Computed values

| formula | case | method | remark | transition level above valence band of amorphous HfO2 (-3/-4) [eV] | transition level below conduction band of amorphous HfO2 (-3/-4) [eV] | transition level above valence band of amorphous SiO2 (-3/-4) [eV] | transition level below conduction band of amorphous SiO2 (-3/-4) [eV] |
|---|---|---|---|---|---|---|---|
| Hf-site Nb near the a-HfO2/a-SiO2 interface | site in the amorphous HfO2 film, 0.2 Å off interface 2, CN = 7 (O) | HSE06 hybrid DFT | one site in one model; the glass itself may hold the carrier; includes a wider rearrangement of the stack; not converged with the cell's size; this method missed its lab check | 5.48 | 0.08 | 5.94 | 1.53 |